DFT results

With PET-OMat-S (machine-learned potential), we obtain for In2GaAlSb4 (I-4) a shear modulus (Hill average) of 22.24 GPa, a Young's modulus (Hill average) of 56.41 GPa, an elastic constant C11 of 60.72 GPa, an elastic constant C12 of 30.83 GPa, an elastic constant C13 of 30.55 GPa and an elastic constant C33 of 59.60 GPa. With PET-MAD-S 1.6 (machine-learned potential), we obtain for TiMoN2 (P-6m2, hexagonal) a shear modulus (Hill average) of 174.7 GPa, a Young's modulus (Hill average) of 436.3 GPa, an elastic constant C11 of 459.7 GPa, an elastic constant C12 of 154.2 GPa, an elastic constant C13 of 211.5 GPa and an elastic constant C33 of 563.3 GPa. Calculations on Zn3CSe (Pmmm) with MACE-MPA-0 (machine-learned potential) yield a shear modulus (Hill average) of 18.10 GPa and a Young's modulus (Hill average) of 48.64 GPa. With PET-OMat-S (machine-learned potential), we obtain for Zr2FeCu3 (R-3m, rhombohedral) a shear modulus (Hill average) of 42.98 GPa, a Young's modulus (Hill average) of 115.5 GPa, an elastic constant C11 of 176.3 GPa, an elastic constant C12 of 113.4 GPa, an elastic constant C13 of 82.83 GPa and an elastic constant C33 of 196.6 GPa. With MACE-MPA-0 (machine-learned potential), we obtain for Pd3Fe (I4/mmm, tetragonal) a shear modulus (Hill average) of 65.90 GPa, a Young's modulus (Hill average) of 175.1 GPa, an energy relative to the Pm-3m structure of 0.80 meV/atom, a Poisson's ratio (Hill average) of 0.329, a longitudinal speed of sound in a polycrystal of 4.945 km/s and a transverse speed of sound in a polycrystal of 2.498 km/s. With PET-OMat-S (machine-learned potential), we obtain for Ba2AsSbS6 (Fm-3m) a shear modulus (Hill average) of 32.61 GPa, a Young's modulus (Hill average) of 82.16 GPa, an elastic constant C11 of 109.2 GPa, an elastic constant C12 of 30.83 GPa and an elastic constant C44 of 28.83 GPa. Calculations on B2 RuGa (Pm-3m) with PET-MAD-S 1.6 (machine-learned potential) yield a shear modulus (Hill average) of 76.90 GPa, a Young's modulus (Hill average) of 202.9 GPa, an elastic constant C11 of 278.1 GPa, an elastic constant C12 of 141.3 GPa, an elastic constant C44 of 83.18 GPa and a Poisson's ratio (Hill average) of 0.319. With GFN1-xTB (tight binding), we obtain for Al2PAs (F-43m) a shear modulus (Hill average) of 33.35 GPa, a Young's modulus (Hill average) of 86.15 GPa, an elastic constant C11 of 97.10 GPa, an elastic constant C12 of 54.83 GPa and an elastic constant C44 of 45.27 GPa. Calculations on Mn3Co3AsP2 (P-6, hexagonal) with PET-OMat-S (machine-learned potential) yield a shear modulus (Hill average) of 81.14 GPa, a Young's modulus (Hill average) of 208.5 GPa, an elastic constant C11 of 271.5 GPa, an elastic constant C12 of 107.7 GPa, an elastic constant C13 of 108.4 GPa and an elastic constant C33 of 264.0 GPa. With PBE, we obtain for ScGaO3 (R32, rhombohedral) a shear modulus (Hill average) of 77.31 GPa, a Young's modulus (Hill average) of 203.3 GPa, an elastic constant C11 of 313.6 GPa, an elastic constant C12 of 146.8 GPa and an elastic constant C13 of 116.1 GPa. With PET-MAD-S 1.6 (machine-learned potential), we obtain for HfW2MoN4 (P3m1) a shear modulus (Hill average) of 184.9 GPa, a Young's modulus (Hill average) of 463.6 GPa, an elastic constant C11 of 483.3 GPa, an elastic constant C12 of 196.7 GPa, an elastic constant C13 of 214.9 GPa and an elastic constant C33 of 629.3 GPa. With MACE-MPA-0 (machine-learned potential), we obtain for Nb2Ir3Co3 (P-4m2, tetragonal) a shear modulus (Hill average) of 131.1 GPa, a Young's modulus (Hill average) of 341.3 GPa, an elastic constant C11 of 411.8 GPa, an elastic constant C12 of 219.7 GPa, an elastic constant C13 of 222.3 GPa and an elastic constant C33 of 433.9 GPa. With SevenNet-l3i5 (machine-learned potential), we obtain for Ge-I a shear modulus (Hill average) of 26.77 GPa, a Young's modulus (Hill average) of 69.96 GPa, an elastic constant C11 of 92.59 GPa, an elastic constant C12 of 44.19 GPa, an elastic constant C44 of 28.63 GPa and a Poisson's ratio (Hill average) of 0.307. As measured, Ge (Fd-3m) has a shear modulus of 54.6 GPa, a Young's modulus of 132 GPa, a C11 of 128.35 GPa (single crystal, 298 K), a C12 of 48.23 GPa (single crystal, 298 K), a C44 of 67.7 GPa (diamond, single crystal, 300 K) and a Poisson's ratio of 0.28. With SevenNet-l3i5 (machine-learned potential), we obtain for AuCu9Ga2 (P3m1) a shear modulus (Hill average) of 28.93 GPa, a Young's modulus (Hill average) of 80.74 GPa, an elastic constant C11 of 170.7 GPa, an elastic constant C12 of 123.2 GPa, an elastic constant C13 of 95.47 GPa and an elastic constant C33 of 188.8 GPa. With SevenNet-l3i5 (machine-learned potential), we obtain for La3RuAl2O9 (P4/mmm, tetragonal) a shear modulus (Hill average) of 66.33 GPa, a Young's modulus (Hill average) of 178.0 GPa, an elastic constant C11 of 293.7 GPa, an elastic constant C12 of 159.4 GPa, an elastic constant C13 of 126.9 GPa and an elastic constant C33 of 277.9 GPa. With CHGNet 0.3.0 (machine-learned potential), we obtain for K2NiF6 (Fm-3m, cubic) a shear modulus (Hill average) of 10.33 GPa, a Young's modulus (Hill average) of 26.97 GPa, an elastic constant C11 of 36.69 GPa, an elastic constant C12 of 16.21 GPa, an elastic constant C44 of 10.40 GPa and a Poisson's ratio (Hill average) of 0.305. Calculations on V2Ta3C5 (C2/m, monoclinic) with PET-MAD-S 1.6 (machine-learned potential) yield a shear modulus (Hill average) of 149.4 GPa, a Young's modulus (Hill average) of 372.1 GPa, a Poisson's ratio (Hill average) of 0.245, a longitudinal speed of sound in a polycrystal of 6.248 km/s, a transverse speed of sound in a polycrystal of 3.631 km/s and an elastic Debye temperature of 550.9 K. Calculations on LiSbTi2S6 (R3, rhombohedral) with SevenNet-l3i5 (machine-learned potential) yield a shear modulus (Hill average) of 18.18 GPa, a Young's modulus (Hill average) of 48.60 GPa, an elastic constant C11 of 89.30 GPa, an elastic constant C12 of 39.52 GPa, an elastic constant C13 of 32.06 GPa and an elastic constant C33 of 67.35 GPa. Calculations on YSc2AlN4 (Fmmm) with PET-OMat-S (machine-learned potential) yield a shear modulus (Hill average) of 131.2 GPa, a Young's modulus (Hill average) of 318.7 GPa, a highest zone-centre vibration of the computed cell of 671.8 cm⁻¹ and an energy relative to the Pmm2 order of 1.222 meV/atom. Calculations on CuAu-ordered In0.5Ga0.5Sb with PET-MAD-S 1.6 (machine-learned potential) yield a shear modulus (Hill average) of 23.99 GPa, a Young's modulus (Hill average) of 60.94 GPa, an elastic constant C11 of 80.00 GPa, an elastic constant C12 of 18.19 GPa, an elastic constant C13 of 33.83 GPa and an elastic constant C33 of 65.85 GPa. Calculations on Al4TeSe2S (P3m1) with PET-MAD-S 1.6+D3(BJ) (machine-learned potential) yield a shear modulus (Hill average) of 18.96 GPa, a Young's modulus (Hill average) of 47.32 GPa, an elastic constant C11 of 92.60 GPa, an elastic constant C12 of 24.64 GPa, an elastic constant C13 of 10.94 GPa and an elastic constant C33 of 36.57 GPa. With PET-OMat-S (machine-learned potential), we obtain for Co4NiSi10 (C2/m, monoclinic) a shear modulus (Hill average) of 63.01 GPa, a Young's modulus (Hill average) of 167.6 GPa, a Poisson's ratio (Hill average) of 0.330, a longitudinal speed of sound in a polycrystal of 7.072 km/s, a transverse speed of sound in a polycrystal of 3.564 km/s and an elastic Debye temperature of 508.1 K. Calculations on Te-I with r²SCAN+D4 yield a shear modulus (Hill average) of 14.23 GPa, a Young's modulus (Hill average) of 34.67 GPa, an elastic constant C11 of 27.55 GPa, an elastic constant C12 of 6.71 GPa and an elastic constant C13 of 20.50 GPa. Experiment gives it a shear modulus of 15.7 GPa (291 K), a Young's modulus of 41.4 GPa, a C11 of 32.7 GPa (single crystal, 295 K, sound velocity), a C12 of 9 GPa (single crystal, 293 K, ultrasonic) and a C13 of 25 GPa (single crystal, 295 K, sound velocity). With PET-OMat-S (machine-learned potential), we obtain for CsCl-type MgY (initial space group: Pmma) a shear modulus (Hill average) of 21.94 GPa, a Young's modulus (Hill average) of 55.60 GPa, an energy relative to the CsCl type structure of 0.00 meV/atom, a Poisson's ratio (Hill average) of 0.267, a longitudinal speed of sound in a polycrystal of 4.486 km/s and a transverse speed of sound in a polycrystal of 2.528 km/s. Measurements on it find a shear modulus of 26.8 GPa (Voigt average from measured stiffnesses). Calculations on KScHf2O6 (Amm2, orthorhombic) with MACE-MPA-0 (machine-learned potential) yield a shear modulus (Hill average) of 64.10 GPa, a Young's modulus (Hill average) of 165.7 GPa, a Poisson's ratio (Hill average) of 0.293, a longitudinal speed of sound in a polycrystal of 5.873 km/s, a transverse speed of sound in a polycrystal of 3.180 km/s and an elastic Debye temperature of 437.6 K. Calculations on ordered Cd0.375Zn0.625S (P3m1, trigonal) with Stillinger-Weber (force field) yield a shear modulus (Hill average) of 35.45 GPa, a Young's modulus (Hill average) of 92.94 GPa, an elastic constant C11 of 138.4 GPa, an elastic constant C12 of 56.54 GPa, an elastic constant C13 of 53.67 GPa and an elastic constant C33 of 132.7 GPa. With PBEsol, we obtain for InAlO3 (P6_3/mmc, hexagonal) a shear modulus (Hill average) of 91.21 GPa, a Young's modulus (Hill average) of 237.0 GPa, an elastic constant C11 of 298.4 GPa, an elastic constant C12 of 151.6 GPa and an elastic constant C13 of 138.6 GPa. Calculations on WMoSe2Te2 (P-6m2) with MACE-MPA-0+D3(BJ) (machine-learned potential) yield a shear modulus (Hill average) of 23.82 GPa, a Young's modulus (Hill average) of 60.18 GPa, an elastic constant C11 of 142.2 GPa, an elastic constant C12 of 34.60 GPa, an elastic constant C13 of 11.65 GPa and an elastic constant C33 of 45.58 GPa. Calculations on ordered CdSe0.5Te0.5 (P3m1, trigonal) with bond-order (force field) yield a shear modulus (Hill average) of 17.53 GPa, a Young's modulus (Hill average) of 46.10 GPa, an elastic constant C11 of 61.52 GPa, an elastic constant C12 of 28.94 GPa, an elastic constant C13 of 29.59 GPa and an elastic constant C33 of 75.66 GPa. Calculations on ordered Hg0.5Zn0.5Se (P3m1, trigonal) with SevenNet-l3i5 (machine-learned potential) yield a shear modulus (Hill average) of 15.94 GPa, a Young's modulus (Hill average) of 43.09 GPa, an elastic constant C11 of 67.75 GPa, an elastic constant C12 of 38.43 GPa, an elastic constant C13 of 33.49 GPa and an elastic constant C33 of 90.25 GPa. With PET-MAD-S 1.6 (machine-learned potential), we obtain for PbGeSi4N8 (Pm, monoclinic) a shear modulus (Hill average) of 79.95 GPa, a Young's modulus (Hill average) of 207.0 GPa, a Poisson's ratio (Hill average) of 0.295, a longitudinal speed of sound in a polycrystal of 7.362 km/s, a transverse speed of sound in a polycrystal of 3.972 km/s and an elastic Debye temperature of 579.8 K. With PET-MAD-S 1.6 (machine-learned potential), we obtain for VMo3N4 (P2/m, monoclinic) a shear modulus (Hill average) of 174.9 GPa, a Young's modulus (Hill average) of 436.0 GPa, a Poisson's ratio (Hill average) of 0.246, a longitudinal speed of sound in a polycrystal of 7.846 km/s, a transverse speed of sound in a polycrystal of 4.552 km/s and an elastic Debye temperature of 705.0 K.